First-principles data

amorphous InGaZnO4 cooled from the melt at 270 K/ps, Zn atom (bonded to 4 O; 2.42 Å from the defect) at interstitial H (charge -1; as H on metal; nearest metals Zn at 1.7 Å, Zn at 1.7 Å, Zn at 2.4 Å, Zn at 2.5 Å and Zn at 3.0 Å)
functional: r2SCAN
remark: such values missed their lab check; a learned potential made the glass; usually not the lowest form at this charge
⁶⁷Zn NQCC (C_Q): 30.1 MHz
asymmetry ηQ of the quadrupole coupling tensor: 0.24

α-cristobalite SiO2(101) with 4.9 single silanols per nm², etch step (*NH)2(*O)SiF + H2O(g) → (*NH)(*O)SiF(OH) + *NH2 (H2O breaking the Si-N back bond; NH in place of two of the site's O neighbours), 1.63 nm² cell
functional: r²SCAN+rVV10
remark: not checked against measurements
adsorption energy of the reactant in the initial state, negative when bound: -0.66 eV
ΔE_rxn (separated reactants → product): -0.14 eV